DFT results

- gas-phase reaction CuCp(SMe2) → CuCp + Me2S: PBE0-D3(BJ) Cu-S bond length to the leaving ligand in the reactant 2.123 Å, sum of Wiberg-Mayer bond orders to the leaving ligand 0.48, relaxed force constant (1/compliance constant) of the scissile bond 156 N/m, q_Bader(leaving ligand) in the reactant 0.12 e, electronic dissociation energy to frozen fragments 174 kJ mol⁻¹